Formula; Space group; Case; Functional; Calculated band-gap energy [eV]; experimental value
Al2S2Se; I41md; -; hybrid DFT (HSE06); 3.8; -
wurtzite ZnSe; P63mc; -; r2SCANh; 2.5; band gap 2.83 eV (wurtzite, 300 K)
VCr2SiC4; P3m1; -; DFT (r2SCAN); 0.0; -
La4PAsSb2; P2/m; uniaxial strain ε = -0.5% along [001]; HISS+SOC; 0.0; -
ScRhPtIn; I-4m2; -; HSE12s; 0.0; -
Ti-Ru-Ag-Al compound TiRu2AgAl2; Cmmm; -; DFT (r2SCAN); 0.0; -
Sr3In4O9; R3; -; hybrid DFT (HSE06); 3.2; -
Ta3Nb3As3Sb2P; C2; at a pressure of 6 GPa; r2SCAN+SOC; 0.0; -